Simulation summary

Within r2SCAN+U, cesium manganate(VI) (Pnma) is found to have an effective density of valence states at 300 K of 5.3e+20 per cm³, a distance to the next valence band of its spin of 0.00 eV and a distance to the valence top of the other spin of 1.59 eV.

AuCrGeS$_3$ (Cmcm) was studied in r2SCAN, where its mean Bader charge (Au) equals 0.07 e, its mean Bader charge (Cr) equals 1.42 e, its mean Bader charge (Ge) equals 0.94 e and its mean Bader charge (S) equals -0.81 e.

Tb5Si3B (P63/mcm) was studied in r2SCAN, where its mean Bader charge (Tb) equals 1.45 e, its mean Bader charge (Si) equals -1.88 e and its mean Bader charge (B) equals -1.61 e.

Within r2SCAN, Hf$_4$TiZr$_3$ (Pmm2) is found to have a resistivity times mean free path along worst axis of 18.7 ×10⁻¹⁶ Ω m².

Within r2SCAN, AuSn$_2$Zn (R3m) is found to have an absorption of a small sphere in water (400 to 700 nm) of 8.6 μm²/μm³ and an absorption of a small sphere in water (700 to 1350 nm) of 2.9 μm²/μm³.

Within r2SCAN, NiTaV (Amm2) is found to have a states at Fermi level with spin-orbit coupling of 0.87 per eV per atom and a cohesive energy with spin-orbit coupling of 5.79 eV/atom.

Within r2SCAN, BaCu$_3$Si$_2$ (C2/m) is found to have a colour CIELAB (L*) of 75, a colour CIELAB (a*) of 1, a colour CIELAB (b*) of 4 and a colour CIELAB (C*) of 5.

SrPtSb-type AsBaPt was studied in r2SCAN+rVV10, where its mean Bader charge (Ba) equals 1.33 e, its mean Bader charge (Pt) equals -0.85 e and its mean Bader charge (As) equals -0.49 e.